Calculated properties

crystal & space group & case & functional & work function Φ [eV] & experimental value \\
\hline
Lu3Pd4 & R-3 & (41-50) surface & r2SCAN+rVV10 & 3.6 & - \\
ThB2C & R-3m & (01-12) surface & DFT (r2SCAN) & 3.1 & - \\
cubic NbGe (niobium germanide) & P2_13, cubic & (1 0 0) surface plane & DFT-PBEsol & 4.1 & - \\
(2 0 1)-oriented monoclinic In4Se3S2 surface & C2/m, monoclinic & - & r2SCAN+rVV10 & 4.8 & - \\
(2 1 1)-oriented L21 Pd2MnSn surface & - & - & DFT (r2SCAN) & 4.4 & - \\
BaTaS3 & P63/mmc & (21-30) surface & DFT-PBEsol & 3.7 & - \\
orthorhombic Pt2PdSi (platinum palladium silicide) & Cmcm, orthorhombic & (0 2 1) surface plane & DFT (r2SCAN) & 5.1 & - \\
Ti2BN & Cmcm & (101) surface & DFT (r2SCAN) & 3.6 & - \\
ThGa2 & I41/amd & (103) surface & DFT-PBEsol & 4.1 & - \\
monoclinic Y2Ta3Ge4 (yttrium tantalum germanide) & P2_1/c, monoclinic & (0 0 1) surface plane & DFT (r2SCAN) & 3.4 & - \\
orthorhombic Cu2Au intermetallic & Cmcm, orthorhombic & (0 1 0) surface plane & DFT (r2SCAN) & 4.8 & - \\
monoclinic Sc5S7 (scandium sulfide) & C2/m, monoclinic & (3 1 -1) surface plane & r2SCAN+rVV10 & 3.6 & - \\
tetragonal PrGa2Al2 intermetallic & I4/mmm, tetragonal & (1 1 2) surface plane & DFT (r2SCAN) & 4.0 & - \\
(1 1 0)-oriented L12 TiZn3 surface & - & - & DFT (r2SCAN) & 4.1 & - \\
orthorhombic Fe3Co5 intermetallic & Cmmm, orthorhombic & (1 1 1) surface plane & DFT (r2SCAN) & 4.4 & - \\
(2 1 0)-oriented MnP-type PtSi surface & - & - & r2SCAN+rVV10 & 5.3 & PtSi (Pnma): work function 5.4 eV (approximate mid-value of reported values) \\
tetragonal ZrNbGe (zirconium niobium germanide) & I4/mmm, tetragonal & (0 0 1) surface plane & DFT (r2SCAN) & 3.0 & - \\
Sc3AlC4 & Immm & (100) surface & DFT-PBEsol & 3.7 & - \\
monoclinic V3W4Mo4 intermetallic & C2/m, monoclinic & (4 0 -1) surface plane & DFT (r2SCAN) & 4.2 & - \\
cubic Y2PdIn intermetallic & Fm-3m, cubic & (2 1 1) surface plane & DFT (r2SCAN) & 3.4 & - \\
La3PtSn & Pnma & (101) surface & r2SCAN+rVV10 & 2.6 & - \\
Mg3RhSn & Cmcm & (112) surface & DFT (r2SCAN) & 3.7 & - \\
orthorhombic Pr2Co2Al intermetallic & Immm, orthorhombic & (0 0 1) surface plane & DFT (r2SCAN) & 2.0 & - \\
orthorhombic UWC2 (uranium tungsten carbide) & Pnma, orthorhombic & (1 1 0) surface plane & DFT (r2SCAN) & 3.6 & - \\
Hf3GaC & Cmcm & (130) surface & DFT (r2SCAN) & 4.0 & - \\
hexagonal AlZr4N3 (aluminum zirconium nitride) & P6_3/mmc, hexagonal & (10-10) surface plane & r2SCAN+rVV10 & 3.2 & - \\
orthorhombic PrNiGe (praseodymium nickel germanide) & Pnma, orthorhombic & (1 0 1) surface plane, spin-paired calculation & DFT (r2SCAN) & 2.5 & - \\
Zr3Hg & Pm-3n & (310) surface & DFT (r2SCAN) & 3.6 & - \\
monoclinic Ni2Rh3 intermetallic & C2/m, monoclinic & (1 1 0) surface plane & DFT (r2SCAN) & 4.7 & - \\
orthorhombic ErMnGe (erbium manganese germanide) & Pnma, orthorhombic & (1 0 1) surface plane & DFT (r2SCAN) & 3.2 & - \\
cubic DyTl intermetallic & Pm-3m, cubic & (2 1 1) surface plane & DFT (r2SCAN) & 3.3 & - \\
orthorhombic YNiSi2 (yttrium nickel silicide) & Cmcm, orthorhombic & (0 0 1) surface plane, spin-paired calculation & DFT (r2SCAN) & 4.1 & - \\